1. rhombohedral SbCl3 (R-3c): r2SCAN ρ 3.31 g/cm³, energy above the convex hull of competing phases 94 meV/atom [experiment: SbCl3 (Pnma): density = 3.14 g/cm³ (288 to 298 K)]
2. Cs2TlAs3P4 (Cc), (010) surface: r2SCAN+rVV10 surface energy per unit area 0.24 J m-2
3. tetragonal KPb2Mg2V3O12 (I41/acd), temperature: 300: r2SCAN+U κ_ph ∥ c (300 K, BTE, r2SCAN with Hubbard U) 1.00 W m⁻¹ K⁻¹
4. rhombohedral BeGaNS (R3m), temperature: 300, grain: 20: r2SCAN c-axis phonon thermal conductivity κ_ph at T = 300 K (Boltzmann transport equation, r²SCAN meta-GGA) 33.89 W m⁻¹ K⁻¹
5. trigonal Ir3Ge2 (P-3m1): r2SCAN E_f -0.17 eV/atom
6. tetragonal LuHfOsB2 (P4/mbm): r2SCAN magnetic moment 0.00 μB per atom
7. monoclinic ZrSn3O8 (P2/c): HSE06 calculated direct band gap 3.96 eV
8. Cu15Zn8GeS24 (P3m1): r2SCAN E_f -0.52 eV/atom
9. Ba2HgSbO6 (Fm-3m): G₀W₀@r2SCAN G0W0/r2SCAN relative band narrowing at E_F -11 %, occupied bandwidth from G₀W₀ on top of r²SCAN 6.89 eV, G0W0 quasiparticle weight at the Fermi level (r2SCAN starting point) 0.57
10. monoclinic K3Bi3Ti4V2O18 (Pm): r2SCAN compression modulus 68 GPa
11. trechmannite (AgAsS2): r2SCAN+rVV10 magnetic moment 0.00 μB per atom
12. RbNbS2 (P-6m2), start: r²SCAN, carriers: holes: G₀W₀@r2SCAN, with spin-orbit coupling where it matters, at 300 K hole DOS effective mass (G0W0) 0.64 m0
13. cubic Ca7YPd8 (Pm-3m): r2SCAN E_f -0.70 eV/atom
14. Al2SiCN2 (Cmc21), temperature: 300, grain: 20: HSE06 phonon thermal conductivity in the direction of highest conductivity at 300 K from HSE06 Boltzmann transport calculations 229.17 W m⁻¹ K⁻¹, orientation-averaged phonon thermal conductivity at 300 K excluding phonon-isotope scattering (BTE with the HSE06 hybrid functional) 219.80 W m⁻¹ K⁻¹, HSE06-BTE ratio of four-phonon to total scattering for heat-conducting modes at T = 300 K 1.6 %, phonon mean-free-path at a normalised accumulated thermal conductivity of 0.5 at 300 K (Peierls–Boltzmann equation, HSE06) 382.9 nm, BTE-calculated a-axis lattice thermal conductivity κ_L at T = 300 K at the HSE06 level 206.49 W m⁻¹ K⁻¹, κ_lat along the b axis at 300 K from the phonon Boltzmann equation in HSE06 229.17 W m⁻¹ K⁻¹
15. La2AcPo3 (Immm): r2SCAN V/N 37.9 Å³ per atom
16. tetragonal Be2GeSiN4 (I-4), temperature: 300, bands: hse06, carriers: holes, doping: 19: strained cells' levels (r2SCAN, without spin-orbit coupling) hole deformation potential 2.0 eV
17. K2Na2InAl3Bi4Sb12 (Pm), temperature: 600, bands: hse06, carriers: electrons, doping: 19: perturbation theory (r2SCAN) high-frequency dielectric constant ε_∞ used in the AMSET calculation 13.4
18. tetragonal LiZr3N4 (I4/mmm): PBEsol bulk resistivity at room temperature 19.9 uOhm cm
19. orthorhombic Sc5MoTcC7 (Amm2), (011) surface plane: PBEsol surface energy per unit area 1.91 J m-2
20. cubic ZnRh2Se4 (Fd-3m), temperature: 600, carriers: electrons, doping: 19: r2SCAN AMSET-calculated n-type mobility at 600 K along the axis with the second-highest mobility 262 cm² V⁻¹ s⁻¹, relative contribution of polar optical phonons to electron scattering in the pure crystal at 600 K 86 %, polar optical phonon scattering rate of electrons in the pure crystal at 600 K 12.5 per ps, μ_e (n = 10¹⁹ cm⁻³, 600 K, AMSET) 149 cm² V⁻¹ s⁻¹, n-type electrical conductivity from AMSET at a carrier density of 10¹⁹ cm⁻³ and T = 600 K 238 S/cm, deformation potential Ξ of the conduction band 3.1 eV
21. monoclinic ordered Cd0.375Zn0.625Br2 (P2/m): r2SCAN+rVV10 elastic shear modulus 11 GPa, modulus of elasticity 29 GPa
22. tetragonal HgCd2S3 (I-4m2): HSE06 calculated VBM–CBM gap 1.50 eV
23. monoclinic Cs3InSb2 (C2/m): r2SCAN+rVV10 ρ 4.77 g/cm³, energy above the convex hull of competing phases -6 meV/atom, cohesion energy 2.37 eV/atom
24. orthorhombic Li2MgGe3 (Cmcm): r2SCAN+rVV10 ρ 3.84 g/cm³, energy above the convex hull of competing phases 24 meV/atom, cohesion energy 3.14 eV/atom, DOS at E_F 0.20 per eV per atom
25. GdMgRuB6 (Pbam): r2SCAN E_f -0.57 eV/atom
26. tetragonal K2CdTiSe4 (I-42m): QSGW calculated VBM–CBM gap 3.32 eV
27. orthorhombic CsXeF5 (Pnma): DD-r2SCANH with spin-orbit coupling difference between the lowest direct and fundamental band gaps (E_dir − E_g) in DD-r2SCANH 0.10 eV
28. orthorhombic In4Te2S (Pnnm): HSE06 calculated direct band gap 0.17 eV
29. Mg2NiO3 (Immm): r2SCAN+U V/N 9.2 Å³ per atom
30. hexagonal Hf5Al3N (P63/mcm): Meep, on r2SCAN wire-grid polarisation extinction ratio for 365 nm light 26.7 dB, 365 nm transmittance as a wire-grid polarizer 65 %
31. monoclinic KCa3Al3Ge3O14 (Cm): r2SCAN magnetic moment 0.00 μB per atom
32. Cu3ScGa2O6 (P63/mcm): r2SCAN+U dS/dΩ of the strongest Raman line with ω > 50 cm⁻¹ 52.6 10⁻⁹ per cm and steradian, total Raman efficiency S_tot for shifts above 50 cm⁻¹ without LO lines 202.2 10⁻⁹ per cm and steradian, fraction of the total integrated Raman intensity in the strongest peak 26 %, ω_max(Γ) without LO-TO splitting 754 cm-1